First-principles data

| Formula | Symmetry | System | Method | Volume [Å³/atom] |
|---|---|---|---|---|
| SbSO | I4/mmm | -2% uniaxial strain along [110] | r2SCAN+D3(BJ)-ATM+SOC | 17.1 |